Simulation summary

hexagonal ZrAs (P63/mmc), initial structure: NiAs type | LDA | energy of formation -1.18 eV/atom